Simulation summary

At the PBEsol ΔSCF on r2SCAN+rVV10 geometries level, a C atom (in CH3N; bonded to 3 H and N) of the adsorbed product of the step NMe2* → NMe* + CH3* (earlier: NMe2 is adsorbed alone) on bare Cu(111) (coverage 1.14 per nm²) (remark: not checked against measurements; the product may have lower forms) shows a core-level C 1s binding-energy shift (relative to C bonded to 3 H and N in gaseous HNMe2, after adding the adsorbate-free surface's work function) of -1.54 eV.
At the RPBE level, an O vacancy near the interface of amorphous SiO₂ on monolayer MoS₂ (2.5 Å into the amorphous SiO2 from interface 1, total charge 0, reaction: Si-Si + HCl → Si-Cl + H-Si) (remark: one path at one site in one model; not checked against measurements) shows a forward energy barrier of 1.11 eV, an Ea,rev of 2.73 eV and an energy of the final state relative to the initial state of -1.62 eV.
According to r2SCAN meta-GGA, the complex formed by a Si dopant on a Zr site and a Ge dopant on a Zr site (Si_Zr–Ge_Zr) in monoclinic zirconia (charge +1, C1 symmetry, local vibrational mode: the highest of 3, mainly a stretch of O-Si) has a fraction of the mode's kinetic energy on one O atom 1.64 Å from the defect Si atom of 0.64, a KE(defect Si)/KE(mode) of 0.25 and a fraction of the mode's kinetic energy on one O atom 1.68 Å from the defect Si atom of 0.05.
At the HSE06 hybrid DFT level, a S dopant on an O site (S_O) in monoclinic gallium oxide (charge +1, spin 1/2, on the O site with 3 Ga at a mean 1.91 Å, about C1 symmetry, nucleus: Ga with 4 O at 1.82 to 1.87 Å, 2.98 Å from the atom with the most spin) (remark: this charge is never the stable one; the isotropic part lacks core polarization) shows an A_iso(⁶⁹Ga) of -34.2 MHz and an anisotropic part (A∥ − a_iso)/2 of the ⁶⁹Ga hyperfine interaction of -0.88 MHz.
According to r2SCAN meta-GGA, an O atom (bonded to 1 In and 3 Zn; 3.42 Å from the defect) at an O vacancy (charge 0; the missing O was bonded to 2 In and 2 Zn; nearest metals Zn at 2.1 Å, Zn at 2.2 Å, In at 2.3 Å, In at 2.6 Å and Zn at 3.3 Å) in amorphous In-Zn oxide (In:Zn = 1:2) (remark: such values missed their lab check; a learned potential made the glass) has a NQCC C_Q for ¹⁷O of 1.58 MHz and an electric field gradient asymmetry parameter of 0.72.
According to LAK with a full core hole on r2SCAN geometries, an O atom (neighbours In at 2.02 Å (which has 4 O), In at 2.07 Å (5 O), In at 2.19 Å (5 O); 2.58 Å from the defect) at an O vacancy (charge +2; the missing O was bonded to 4 In; nearest metals In at 2.3 Å, In at 2.5 Å, In at 2.6 Å, In at 2.9 Å and In at 3.2 Å) in amorphous In-Ga-Zn-O (In:Ga:Zn = 3:2:1) (broadening of 1 eV, energy axis shifted so the ZnO peak matches experiment) (remark: not checked against measurements; a learned potential made the glass) has an O K-edge XANES peak height (absolute cross section, peak 1 of 4) of 1.12 Mb, an O K-edge XANES peak height (absolute cross section, 2nd of 4 peaks) of 0.69 Mb, an O K-edge absorption cross section at the 3rd of 4 peaks of 0.51 Mb and a maximum cross-section of the 4th of 4 peaks in the O K-edge absorption spectrum of 0.54 Mb.
At the DFT (PBEsol) level, a Rh dopant on a Zr site (Rh_Zr) in cubic zirconium nitride (remark: not checked against measurements) shows a ΔE^f (hydrostatic, ΔV/V0 = -1.5%) of 50 meV, a ΔE^f (hydrostatic, ΔV/V0 = +1.5%) of -55 meV and a formation energy change ΔE_form (uniaxial stress ∥ [100], +1% strain) of -58 meV.
According to HSE06 hybrid DFT, the complex formed by a C dopant on an O site and a Ba dopant on a Hf site (C_O–Ba_Hf) in baddeleyite-type hafnium oxide (charge +1, spin 1/2, on the O site with 3 Hf at a mean 2.08 Å, about C1 symmetry, nucleus: Hf with 7 O at 2.01 to 2.25 Å, 3.15 Å from the atom with the most spin) (remark: this charge is never the stable one; the isotropic part lacks core polarization) has a Hf-177 isotropic HFCC of 33.3 MHz and a ¹⁷⁷Hf anisotropic hyperfine parameter b (A∥ = a + 2b) of 2.17 MHz.
According to r2SCAN meta-GGA, the complex formed by P at a substitutional site and As at a substitutional site (P_Ge–As_Ge) in Ge (germanium) (total magnetic moment 0 μB for q = +2 and 1 μB for q = +1) (remark: the pair isn't bound at some charges; from an extrapolated curve; such values missed their lab check) has a ΔE_rel at q = +1, initial geometry q = +2 of 0.19 eV and a dimensionless Huang–Rhys coupling constant S for the defect relaxing in charge state +1 from its charge +2 geometry of 14.
According to r2SCAN+rVV10, the reaction Zn-O + H2O → Zn-OH + H-O of one molecule with one Zn-O bond in ZnSnO₃ (amorphous) (for one 2 Å Zn–O bond chosen for a low-energy transition state, attacked Zn bonded to 4 O, leaving O bonded to 2 Zn and 1 Sn at 97° and 125° to that bond) (remark: this method missed its lab check on reaction energies; a learned potential made the glass; other bonds change too; the search is unsure in glasses with a metal; includes a lasting rearrangement of the glass) has a reaction free energy (25 °C, 1 bar of each gas) of 0.56 eV, a reaction free energy (400 °C, 1 bar of each gas) of 1.24 eV and a reaction free energy (900 °C, 1 bar of each gas) of 2.12 eV.
According to HSE06 ΔSCF on r2SCAN geometries, the complex formed by a F dopant on an O site and a Ca dopant on an Al site (F_O–Ca_Al) in α-alumina (charge 0, atom: Ca with 5 O at 2.06 to 2.28 Å and 1 F at 2.09 Å, part of the defect) (remark: such values missed their lab check, which had only other elements) has a Ca 2p binding energy minus that of calcium substituting for aluminum in charge state -1 of 0.99 eV.
According to binary-encounter-Bethe (BEB) theory on G0W0 levels//ωB97X-D3(BJ), gaseous RuF3(OH) (name: trifluoro(hydroxo)ruthenium) (remark: not checked against measurements; a ground state's spin is unsure) has a total ionisation cross section σ_ion for 15 eV electrons of 0.340 Å², a total ionisation cross section σ_ion for 20 eV electrons of 2.10 Å², a total ionisation cross section σ_ion for 30 eV electrons of 5.24 Å², a total ionisation cross section σ_ion for 50 eV electrons of 8.45 Å², a total ionisation cross section σ_ion for 70 eV electrons of 9.74 Å² and a total ionisation cross section σ_ion for 100 eV electrons of 10.3 Å².
According to HSE06 hybrid DFT, polar orthorhombic (Pca21) HfO2 with Sc on 6.25% of the cation sites and V on 6.25% of the cation sites (stress-free, one quasi-random Hf28Sc2V2O64 cell, single domain, axis 1 the long one and 3 along the polarization as counted from fluorite) (remark: not checked against measurements) has a d33,f piezo coefficient of a clamped thin film (c-axis direction) of -4.84 pm/V.
At the ωB97M-V//ωB97X-D3(BJ) level, the gas-phase dissociation MgPhCl⁺ (rearranged) → MgPh + Cl⁺ (remark: not checked against measurements) shows a dissociation energy at 0 K of 9.58 eV.
According to RPBE//rev-vdW-DF2, the reaction Ru(Me-amd)2(CO)2* → Ru(Me-amd)(CO)2* + Me-amd* on Ru(0001) precovered with 1.3 Me-amd per nm² (1.59 nm² cell, Me-amd: N,N'-dimethylacetamidinate) (remark: the search may have missed a lower arrangement of the layer) has an intrinsic activation energy of the surface step, from the adsorbed reactant of 0.31 eV and a transition-state energy referenced to the vapour-phase reactant of 0.26 eV.
At the RPBE//rev-vdW-DF2 level, CoH(PF₃)₄* → Co(PF₃)₄* + H* on Cl-precovered Co/Si-terminated CoSi(100) (6.4 Cl/nm²) (simulation cell of 1.56 nm² in the surface plane) shows a transition-state energy referenced to the vapour-phase reactant of 2.52 eV.
According to r2SCAN meta-GGA, a Ga atom (bonded to 5 O; 3.00 Å from the defect) at interstitial H (charge -1; as a hydroxyl; nearest metals Ga at 2.5 Å, Ga at 2.5 Å, Ga at 2.6 Å, Ga at 2.6 Å and Ga at 3.0 Å) in amorphous In-Ga oxide (In:Ga = 1:5) (remark: not checked against measurements; a learned potential made the glass; metals trap two of the electrons, and in HSE06 such forms are almost never as stable as charge +1; without the cell's charged background, about 0.2 eV higher per unit of positive charge; with the core hole its sign may differ) has an initial-state Ga 1s core-level shift (CLS) from the mean Ga binding energy in the defect-free film of -0.31 eV and an initial-state chemical shift of the Ga 1s XPS binding energy from the same atom's defect-free value of -0.24 eV.
According to DD-r2SCAN, the complex formed by a S dopant on a C site and a Ge dopant on a Si site (S_C–Ge_Si) in 4H-silicon carbide (on the hexagonal C and hexagonal Si sites, net moment 0 μB at charge +2 and 1 μB at charge +1) (remark: the pair isn't bound at some charges; such values missed their lab check) has a ΔE_rel at q = +2, initial geometry q = +1 of 0.74 eV, a dimensionless Huang–Rhys coupling constant S for the defect relaxing in charge state +2 from its charge +1 geometry of 13, a ħω_eff, charge state q = +2, along the +2/+1 configuration coordinate of 54 meV, a ħω_eff, charge state q = +1, along the +2/+1 configuration coordinate of 45 meV and a 0 K emission peak width (FWHM) for capture of a VBM hole by the +1 charge state of 0.52 eV.
At the PBEsol on HSE06 geometries level, the complex formed by O at a substitutional site and Mg at a substitutional site (O_C–Mg_C) in cubic diamond (carbon) (defect charge 0, total spin 1, approximate point group Cs) (remark: such values missed their lab check; the ground state is unsure; not corrected for spin contamination) shows a spin-spin contribution to the zero-field splitting D of -2315 MHz and an unsigned ZFS E value (electron spin dipolar term only) of 199 MHz.
At the rev-vdW-DF2 level, Rh(CH2CHCHCH2)Cp adsorbed on Rh(211) precovered with 7.3 CO per nm² (simulation cell of 1.78 nm² in the surface plane) shows a minimum Rh(ads)-Rh(surf) bond distance of 2.60 Å, a d(C_ads–Rh_surf), shortest of 2.13 Å, a maximum C-C bond length within the adsorbate of 1.46 Å and a longest Rh-C bond length in the adsorbate of 2.28 Å.
According to PBE0-D3(BJ)/SMD//B3LYP-D4, the breaking of the Y-O bond in a cluster model of Y₂O₃, YF₂(H₂O)-OY(OH)₂(H₂O), by aqueous H₂O₂ along a pathway that preserves the latter's O-O bond (explicit solvation by 3 further H2O, 1 mol dm⁻³ etchant, mechanism in which the metal first coordinates the new ligand) (remark: this method missed its lab check; includes the metal's uptake of water; the metal may hold too few waters; forms with a further bridge, which can be much lower, were left out) has a ΔG(separated reactants → reactant complex) at 25 °C of -68.9 kJ mol⁻¹, a Gibbs free energy of the first transition state (Y-O bond formation) relative to the separated reactants at 25 °C of -52.4 kJ mol⁻¹, a relative Gibbs energy of intermediate 1 (bond intact, new group other than H2O on the metal center, 25 °C, separated reactants = 0) of -58.6 kJ mol⁻¹, a Gibbs free energy of the second intermediate (bond intact, new non-water ligand on the metal) relative to the separated reactants at 25 °C of -74.5 kJ mol⁻¹, a Gibbs free energy at 25 °C of the 3rd intermediate (bond uncleaved, newly coordinated non-aqua ligand on the metal) minus that of the isolated reactants of -72.3 kJ mol⁻¹ and a G(TS4) − G(separated reactants) for Y-O cleavage at 25 °C of -37.5 kJ mol⁻¹.
According to RPBE on rescaled rev-vdW-DF2 geometries, Sc_Ti in TiSi(210) (Si/Ti-terminated, site depth 0.4 Å) (axes b < c < a) (remark: the same calculation in rev-vdW-DF2 missed its lab check on pure metals) has a Sc-for-Ti substitution energy vs. solid scandium and titanium of -0.23 eV and a ΔE_seg (this site minus the equivalent site at 5.1 Å depth) of -0.48 eV.
At the transition-state theory with Eckart tunneling on PBE0-D3(BJ)//ωB97X-D3(BJ) level, the addition reaction VOCl₃ + Si₂H₆ → V(SiH₃O)(SiH₃)Cl₃ in the gas phase (remark: not checked against measurements; may be far slower at low pressure) shows a log10 of the high-pressure-limit rate constant (cm³ molecule⁻¹ s⁻¹) at 100 °C of -30.7, a log10 of the high-pressure-limit rate constant (cm³ molecule⁻¹ s⁻¹) at 200 °C of -27.4, a log10 of the high-pressure-limit rate constant (cm³ molecule⁻¹ s⁻¹) at 300 °C of -25.2 and a log10 of the high-pressure-limit rate constant (cm³ molecule⁻¹ s⁻¹) at 400 °C of -23.6.
At the r2SCAN meta-GGA level, vacancy-mediated migration of Na in ZrB₂ (zirconium diboride) (P6/mmm) (substitutional on the Zr site, paired with V_Zr) (remark: not checked against measurements; a lower, disordered structure isn't counted; activation energies built on it missed their lab check) shows a migration barrier within the (001) plane of 4.88 eV, an upper bound on the 3D migration barrier of 8.32 eV and a peak energy of the highest impurity–vacancy exchange step, measured from the most strongly bound impurity–vacancy pair of 2.01 eV.